DFT results

subsurface interstitial H under the Si/Ti-terminated TiSi(210) surface (axes b < c < a, the most weakly bound atom of an adsorbed layer of 10.3 H atoms/nm² (10 per cell), with the others left on the surface, most stable site 2.15 to 4.3 Å deep) was studied in rev-vdW-DF2, where its perpendicular height of hydrogen measured from the outermost atoms of the clean surface equals -4.15 angstrom, its shortest H–Ti distance equals 1.95 angstrom, its r(H···H) to the closest other H in the layer equals 4.66 angstrom and its net Bader charge of H equals -0.52 e. H absorbed interstitially just under the (110) surface of W (the most weakly bound atom of an adsorbed layer of 10.5 H atoms/nm² (6 per cell), with the others left on the surface, most stable site up to 2.15 Å deep) was studied in rev-vdW-DF2, where its perpendicular height of hydrogen measured from the outermost atoms of the clean surface equals -0.36 angstrom, its shortest H–W distance equals 1.83 angstrom, its interatomic distance between H and the closest other H equals 2.04 angstrom, its r(H···H) to the closest other H in the layer equals 2.04 angstrom and its net Bader charge of H equals -0.48 e. Within rev-vdW-DF2, Ru(10-11) with H at the transition state for inward diffusion (the most weakly bound atom of an adsorbed layer of 10.6 H atoms/nm² (7 per cell), with the others left on the surface, between its most stable site up to 2.15 Å deep and that 2.15 to 4.3 Å deep) is found to have a perpendicular height of hydrogen measured from the outermost atoms of the clean surface of -2.12 angstrom, a shortest H–Ru distance of 1.66 angstrom, a r(H···H) to the closest other H in the layer of 3.23 angstrom and a net Bader charge of H of -0.19 e. the transition state for diffusion of H into the Si/Ti-terminated Ti5Si3(0001) surface (2.1 H atoms/nm², between its most stable site on the surface and that up to 2.15 Å deep) was studied in rev-vdW-DF2, where its perpendicular height of hydrogen measured from the outermost atoms of the clean surface equals -0.95 angstrom, its shortest H–Ti distance equals 1.97 angstrom and its net Bader charge of H equals -0.73 e.